| Formula | Symmetry | Method | Remark | Energy relative to the composition-weighted average of Pt<sub>2</sub>CuAl and Ru<sub>2</sub>CuAl in their P4/mmm forms [meV/atom] |
|---|---|---|---|---|
| AlCuPtRu | Pmmm | r2SCAN | doubtful: the cell and its end members may not have kept one structure | 18.68 |